DFT results

a hexagonal wurtzite Al0.67Sc0.33N(0001) slab between the Ti-terminated (111) surfaces of two TiN electrodes shorted together (8 cation planes thick, ordered alloy with zigzag chains of the rarer cation, rock-salt TiN strained to fit the film, single domain, with In in place of all the outermost cations at its top interface) was studied in LDA on r2SCAN+rVV10 geometries (remark: not checked against measurements; the electrode is strained by up to 5.6%; an interface reacted), where its interface-averaged electron Schottky barrier in the up-polarized state minus that in the down-polarized state equals -0.86 eV and its energy asymmetry between the polar states, E(Pup) − E(P_down) equals -2.33 J/m².

an MFM capacitor at 0 V (ferroelectric: Pca21 Hf0.5Zr0.5O2 (111), both electrodes: Pt (111)) (6 cation planes thick, ordered alloy, fcc Pt strained to fit the film, abrupt single-domain model, polarization counted from cubic fluorite, with 1/2 O added for each outermost cation at its top interface) was studied in TASK on r2SCAN+rVV10 geometries (remark: not checked against measurements; an electrode reconstructed), where its interface-averaged electron Schottky barrier in the up-polarized state minus that in the down-polarized state equals 0.36 eV.

an MFM capacitor at V = 0 (film: Pca21 Hf0.5Zr0.5O2 (001), both electrodes: TaN (111) with Ta termination) (8 cation planes thick, ordered alloy, rock-salt TaN strained to fit the film, abrupt single-domain model, polarization counted from cubic fluorite, with 1/2 N added for each outermost cation at its top interface) was studied in r2SCAN+rVV10 (remark: not checked against measurements; an electrode reconstructed), where its interface-averaged electron Schottky barrier in the up-polarized state minus that in the down-polarized state equals -0.41 eV, its energy asymmetry between the polar states, E(Pup) − E(P_down) equals 0.54 J/m² and its top-contact voltage for zero energy difference between opposite polarizations, to linear order equals -0.46 V.